Relaxed structures from a DFT study of the gas-phase ligand exchange ReCl5 + SiH(CH3)3 → ReHCl4 + SiCl(CH3)3

They can include metastable forms and fragments. Learned potentials proposed many of the starting structures.

The products' complex (3 C, 5 Cl, 10 H, 1 Re and 1 Si atoms, triplet), relaxed in ωB97X-D3(BJ):
20
pbc="F F F"
Re 1.984 -0.253 -2.292
Cl 4.007 0.692 -1.842
Cl 2.795 -1.251 -4.079
Cl 0.785 1.599 -2.774
Cl 0.04 -1.521 -2.438
Cl 1.41 0.678 0.146
C -0.571 -1.638 1.136
H -1.545 -1.933 1.56
H 0.216 -1.936 1.846
H -0.426 -2.181 0.192
Si -0.551 0.193 0.87
H 2.205 -1.3 -1.056
C -1.779 0.831 -0.356
H -1.682 0.326 -1.326
H -2.795 0.651 0.035
H -1.654 1.913 -0.507
C -0.595 1.137 2.469
H -1.562 0.965 2.97
H -0.487 2.219 2.297
H 0.205 0.81 3.15

The products' complex (3 C, 5 Cl, 10 H, 1 Re and 1 Si atoms, triplet), relaxed in ωB97X-V:
20
pbc="F F F"
Re 2.019 -0.257 -2.341
Cl 4.031 0.713 -1.866
Cl 2.848 -1.249 -4.124
Cl 0.814 1.598 -2.817
Cl 0.08 -1.545 -2.48
Cl 1.399 0.661 0.144
C -0.601 -1.64 1.156
H -1.576 -1.928 1.587
H 0.188 -1.952 1.859
H -0.47 -2.185 0.209
Si -0.565 0.194 0.89
H 2.253 -1.286 -1.092
C -1.797 0.829 -0.338
H -1.703 0.317 -1.308
H -2.815 0.653 0.052
H -1.673 1.912 -0.5
C -0.595 1.144 2.488
H -1.561 0.979 2.996
H -0.483 2.226 2.315
H 0.207 0.816 3.169

The reactants' complex (3 C, 5 Cl, 10 H, 1 Re and 1 Si atoms, triplet), relaxed in ωB97X-D3(BJ):
20
pbc="F F F"
Re 1.549 2.001 -0.438
Cl 0.849 2.811 1.606
Cl 2.734 0.409 0.64
Cl 3.021 3.612 -0.724
Cl 2.068 0.977 -2.44
Cl -0.319 2.837 -1.381
C -2.205 -0.265 -0.548
H -2.887 -1.113 -0.373
H -2.154 -0.081 -1.632
H -2.632 0.627 -0.066
Si -0.522 -0.644 0.135
H 0.223 0.646 -0.22
C -0.455 -0.741 1.982
H -0.878 0.169 2.433
H -1.039 -1.609 2.332
H 0.58 -0.852 2.337
C 0.379 -1.984 -0.769
H -0.144 -2.945 -0.631
H 1.409 -2.092 -0.398
H 0.423 -1.763 -1.846

The reactants' complex (3 C, 5 Cl, 10 H, 1 Re and 1 Si atoms, triplet), relaxed in ωB97X-V:
20
pbc="F F F"
Re 1.529 1.996 -0.442
Cl 0.834 2.809 1.613
Cl 2.781 0.441 0.635
Cl 2.968 3.645 -0.757
Cl 2.052 0.976 -2.455
Cl -0.37 2.797 -1.371
C -2.182 -0.229 -0.56
H -2.882 -1.066 -0.395
H -2.12 -0.042 -1.644
H -2.599 0.669 -0.076
Si -0.517 -0.652 0.14
H 0.293 0.631 -0.192
C -0.462 -0.757 1.989
H -0.882 0.154 2.445
H -1.055 -1.623 2.331
H 0.57 -0.879 2.351
C 0.374 -2.003 -0.762
H -0.161 -2.958 -0.624
H 1.402 -2.125 -0.386
H 0.425 -1.785 -1.841

The products' complex (3 C, 5 Cl, 10 H, 1 Re and 1 Si atoms, triplet), relaxed in ωB97X-V:
20
pbc="F F F"
Re 1.519 2.542 0.932
Cl 1.627 4.587 1.743
Cl 3.644 2.082 1.634
Cl 1.851 2.436 -1.304
Cl 1.469 -0.143 0.483
Cl -0.776 2.758 0.587
C -1.619 -0.819 1.066
H -2.57 -1.273 0.736
H -1.811 0.235 1.32
H -1.286 -1.349 1.973
Si -0.363 -0.967 -0.289
H 0.955 1.596 2.14
C 0.127 -2.73 -0.615
H 0.461 -3.233 0.307
H -0.741 -3.287 -1.011
H 0.938 -2.791 -1.358
C -0.784 -0.048 -1.841
H -1.687 -0.498 -2.289
H 0.035 -0.114 -2.575
H -0.989 1.015 -1.639

The reactants' complex (3 C, 5 Cl, 10 H, 1 Re and 1 Si atoms, triplet), relaxed in ωB97X-D3(BJ):
20
pbc="F F F"
Re 2.316 1.086 0.227
Cl 1.632 1.864 2.289
Cl 2.805 -0.903 1.166
Cl 4.233 2.165 0.307
Cl 2.751 0.181 -1.852
Cl 0.927 2.576 -0.751
C -0.667 -2.103 0.598
H -1.645 -2.6 0.491
H -0.393 -2.105 1.663
H 0.081 -2.693 0.047
Si -0.751 -0.371 -0.061
H 0.682 0.101 0.199
C -0.99 -0.271 -1.893
H -0.215 -0.85 -2.417
H -1.976 -0.686 -2.16
H -0.942 0.768 -2.247
C -1.797 0.782 0.942
H -2.857 0.487 0.871
H -1.698 1.816 0.583
H -1.497 0.755 2
